{"formula": "MnNiSe₂O₈", "sg": "P3̄m1", "case": "neutral manganese antisite on the selenium site (Mn_Se), vs. pure elements, 36 atoms/cell", "xc": "r²SCAN+rVV10", "remark": "not the ground state", "E_form [eV]": -2.37}
{"formula": "La₂CoCuC", "sg": "P4/mmm", "case": "neutral cobalt antisite on the carbon site (Co_C), vs. pure elements, 30 atoms/cell", "xc": "LDA", "remark": "doubtful: it includes the strain energy of another functional's geometry", "E_form [eV]": 2.13}